{"formula": "gas-phase reaction AlMe2Cl(PH3) → AlMe2Cl + PH3", "xc": "a collision-limit estimate on ωB97M-V//PBE0-D3(BJ)", "remark": "not checked against measurements; at the collision or kT/h limit", "log10 of an upper bound on the high-pressure rate constant in s⁻¹ (400 °C)": 13.1}